First-principles data

Calculations on hexagonal diiron phosphide with r2SCAN yield a C33 of 342 GPa, a C44 of 128 GPa and a C66 of 115 GPa.
Calculations on rock-salt YSb in Fm-3m with r2SCAN0 yield a C33 of 158 GPa, a C44 of 33.5 GPa and a C66 of 33.5 GPa.